Calculated properties

HISS gives hydrogen at an interstitial site near the junction of orthorhombic-phase HfO₂(100) and amorphous SiO₂ (1.0 Å into the amorphous SiO2 from interface 2, bonded to 1 O at charge +1, bonded to 1 Hf + 1 Si at charge -1) (remark: one site in one model; a metastable level in HSE06; the H stays a proton, with its electrons on the stack's own atoms; the same calculation in HSE06 missed its lab check) an ε(+1/0) above the valence band of orthorhombic-phase HfO₂ of 6.23 eV and an ε(0/-1) above the valence band of orthorhombic-phase HfO₂ of 4.24 eV.